* Na3NbO4 (I-43m): r2SCAN+rVV10 shear modulus 55 GPa, Young's modulus 133 GPa